| formula | symmetry | system | experimental value | functional | remark | γ_surf [J m-2] |
|---|---|---|---|---|---|---|
| (100)-oriented CoPdSi₂ surface | P2₁ | film thickness 13.8 Å | - | PBE | - | 0.8 |
| (112̄0)-oriented Co₃Ge₂ surface | P6̄m2 | film thickness 5.8 Å | - | PBEsol | - | 1.7 |
| (100)-oriented MoGeSi surface | Pmn2₁ | film thickness 5.0 Å | - | PBE | doubtful: it includes the strain energy of another functional's geometry | 2.0 |
| (001)-oriented Ta surface | Im3̄m | film thickness 14.8 Å | Ta (bcc, Im-3m): mean surface energy 2.9 J/m² (value for 0 K) | rVV10 | doubtful: it includes the strain energy of another functional's geometry | 2.8 |
| NaCrS2 | P-3m1 | (11-20) surface, 3.5 Å film | - | PBEsol | - | 0.6 |
| (010)-oriented PtPdSi₂ surface | Pmc2₁ | film thickness 12.0 Å | - | PET-MAD-S 1.6 (machine-learned potential) | - | 2.0 |
| (112̄0)-oriented NiCuAl surface | P3m1 | film thickness 5.3 Å | - | PBE | doubtful: it includes the strain energy of another functional's geometry | 1.4 |
| TiO2(B) | C2/m | (100) surface, 11.6 Å film | TiO2 (rutile, P42/mnm): mean surface energy 2.2 J/m² (calorimetry) | LDA | doubtful: it includes the strain energy of another functional's geometry | 1.8 |
| (100)-oriented TiGaSb surface | Fdd2 | film thickness 6.6 Å | - | PBEsol | - | 1.4 |
| (100)-oriented ordered Ga₀.₆Al₀.₄As surface | Imm2 | film thickness 4.1 Å | - | PBE | - | 0.5 |
| (110)-oriented GeBiTe₂ surface | P2/m | film thickness 12.3 Å | - | PBE | doubtful: it includes the strain energy of another functional's geometry | 0.0 |
| (001)-oriented TiGe₂O₆ surface | C2 | film thickness 17.6 Å | - | PBEsol | doubtful: it includes the strain energy of another functional's geometry | 0.4 |
| T′-La2CuO4 | I4/mmm | (100) surface, 5.9 Å film | - | MACE-MPA-0 (machine-learned potential) | - | 1.0 |
| (100)-oriented Ag₂NiSn surface | P4/nmm | film thickness 6.2 Å | - | PBEsol | - | 1.1 |
| (110)-oriented LiRuGa₂ surface | Fm3̄m | film thickness 8.6 Å | - | optB88-vdW | doubtful: it includes the strain energy of another functional's geometry | 1.0 |
| NaBiSeTe | R3m | (11-20) surface, 4.4 Å film | - | LAK | doubtful: it includes the strain energy of another functional's geometry | 0.2 |